Hf3AlN (Cmcm) by DFT (r2SCAN) => rigidity modulus 108 GPa, E 264 GPa; vs experiment: Hf3AlN (phase not stated): shear modulus 100 GPa (ceramic), Young's modulus 246 GPa (ceramic)
KHoSe2 (R-3m) by r2SCAN+rVV10 => rigidity modulus 28 GPa, E 70 GPa
GdNiO2 (C2/m) by hybrid DFT (HSE06) => calculated minimum direct energy gap 2.81 eV, density ρ 6.39 g/cm³, decomposition energy ΔEd (compound minus competing phases) 120 meV atom⁻¹
LiMnAsO4 (Pnma) by r2SCAN+U => bulk modulus 83 GPa
Al3Ba3N5 (P-1, No. 2), V_{Al}^0 center by DFT (r2SCAN) => change in net magnetic moment per vacancy 1 μB
GaCu2Y3 (Cmcm, No. 63) by r2SCAN+rVV10 => enthalpy of formation -0.4 eV/atom
GaZn2Ti (P4/mmm, No. 123), (112)-oriented surface by DFT (r2SCAN) => surface energy σ 1.8 J m⁻²
Bi4O7 (P-1, No. 2) by HSE06 with spin-orbit coupling => Eg,dir − Eg (HSE06+SOC) 0.13 eV, HSE06 band gap reduction due to spin-orbit coupling 0.05 eV
Sr6YCrB6O18 (R-3, No. 148), (11-20)-oriented surface by the study of adsorption in HSE06 (starting from r2SCAN's structures) => adsorption energy E_ads of OH calculated with the HSE06 hybrid functional 0.86 eV
PtIr (R-3m, No. 166) by DFT (r2SCAN) => density ρ 21.84 g/cm³, decomposition energy ΔEd (compound minus competing phases) 93 meV atom⁻¹, cohesion energy 6.31 eV/atom, DOS(EF) 1.23 per eV per atom
CrFe8Cu16Si7Se32 (C2, No. 5) by DFT (r2SCAN) (remark: the magnetic order is undecided) => max. atomic moment 3.31 μB, μ0M 0.00 T, min(E_non-FM) − EFM -6.5 meV per magnetic atom
monoclinic hafnium oxide (P2_1/c, No. 14), Mg_{i} center by the study of a defect (r2SCAN, against HSE06's band edges, with one trapped carrier's self-interaction removed) => mid-gap defect formation energy in the most favourable chemical-potential limit 0.12 eV, energy to form the interstitial from its elemental reservoir at a mid-gap Fermi level -0.15 eV
Nb8SrO14 (Pbam, No. 55) by r2SCAN, Reuss's bound at 300 K => bulk modulus (Reuss bound) at 300 K calculated with r²SCAN 179.0 GPa
Ni2TaGa (Fm-3m) by r2SCAN+rVV10 => density ρ 11.88 g/cm³, decomposition energy ΔEd (compound minus competing phases) 34 meV atom⁻¹, cohesion energy 5.68 eV/atom, DOS(EF) 0.47 per eV per atom
Cu3Au-type Pt3Sc, (221)-oriented surface by DFT (r2SCAN) => workfunction 4.6 eV
Zr2Sr3O7 (Ccce, No. 68) by r2SCAN+rVV10 => net spin moment 0.0 μ_B/atom